## loss of one H atom from adsorbed HCHO to the Ru(0001) surface, leaving HCO* and H*, at a CH₂CHCH₂ precoverage of 2.9 per nm², surface cell area 1.02 nm²
harmonic transition-state theory on optB88-vdW//rev-vdW-DF2 results
remark: the same calculation in rev-vdW-DF2 missed its lab check on clean surfaces' barriers; any barrier to entering the layer is left out
log10 of the reaction probability per collision from the gas (300 °C, if the layer doesn't block it): 0.0

## the reaction SiH2I2* → SiHI2* + H* on Si-terminated Mo3Si(110) precovered with 7.4 Br per nm², 1.35 nm² cell
harmonic transition-state theory on RPBE//rev-vdW-DF2 results
remark: the layer rearranges into a higher form than its reference, and a lower one may exist; any barrier to entering the layer is left out; only an estimate, as no saddle converged
log10 of the reaction probability per collision from the gas (300 °C, if the layer doesn't block it): -25.0

## reaction Rh(MeCp)(chd)* → Rh(cyclo[C(CH2)CHCHCHCH])(chd)* + H* on Rh(111) precovered with 7.6 CO per nm², 1.57 nm² cell, chd: 1,3-cyclohexadiene
harmonic transition-state theory on RPBE//rev-vdW-DF2 results
remark: any barrier to entering the layer is left out; may be too fast, as any rise to the separated fragments isn't counted
log10 of the reaction probability per collision from the gas (300 °C, if the layer doesn't block it): -16.5

## elementary step SiHCl₃* → SiHCl₂* + Cl* on CoSi(100) (Co/Si termination) precovered with 1.9 ethylcyclopentadienyl (EtCp) per nm², surface cell area 1.56 nm²
harmonic transition-state theory on optB88-vdW//rev-vdW-DF2 results
remark: the same calculation in rev-vdW-DF2 missed its lab check on clean surfaces' barriers; any barrier to entering the layer is left out; DFT didn't follow the whole path
log10 of the reaction probability per collision from the gas (300 °C, if the layer doesn't block it): -0.3

## reaction Ni(Me-amd)2* → Ni(Me-amd)* + Me-amd* on Al/Ni-terminated NiAl(110) precovered with 12.2 Al per nm², 1.64 nm² cell, Me-amd: N,N'-dimethylacetamidinate
harmonic transition-state theory on rev-vdW-DF2 results
remark: this method missed its lab check on clean surfaces' barriers; the barrier may be far too high, as the top wasn't joined to the reactant; no saddle, as the path falls straight to the products; may be too fast, as any rise to the separated fragments isn't counted; further bonds break past the saddle
log10 of the reaction probability per collision from the gas (300 °C): 0.0

## reaction TiCpCl3* → Ti(cyclo[CCHCHCHCH])Cl3* + H* on Al-terminated Al3Ti(110) precovered with 2.9 CH3CH(CH2)CH3 per nm², surface cell area 1.4 nm²
harmonic transition-state theory on optB88-vdW//rev-vdW-DF2 results
remark: the same calculation in rev-vdW-DF2 missed its lab check on clean surfaces' barriers; the layer rearranges into a higher form than its reference, and a lower one may exist; the search may have missed a lower arrangement of the layer; any barrier to entering the layer is left out; may be too fast, as any rise to the separated fragments isn't counted
log10 of the reaction probability per collision from the gas (300 °C, if the layer doesn't block it): -4.9

## reaction CH3OH* → CH3* + OH* on Ir(111) precovered with 1.9 hfac per nm², 1.61 nm² cell, hfac: hexafluoroacetylacetonate
harmonic transition-state theory on RPBE//rev-vdW-DF2 results
log10 of the reaction probability per collision from the gas (300 °C, if the layer doesn't block it): -26.4

## reaction Rh(CH2CHCH2)(CO)2* → Rh(CH2CHCH2)(CO)* + CO* on Si-terminated MnP-type RhSi(011) (axes b < a < c) precovered with 3.8 CH2CHCH2 per nm², surface cell area 1.58 nm²
harmonic transition-state theory on rev-vdW-DF2 results
remark: this method missed its lab check on clean surfaces' barriers; the layer has a lower arrangement that the search missed; the layer rearranges into a higher form than its reference, and a lower one may exist; any barrier to entering the layer is left out; may be too fast, as any rise to the separated fragments isn't counted
log10 of the reaction probability per collision from the gas (300 °C, if the layer doesn't block it): 0.0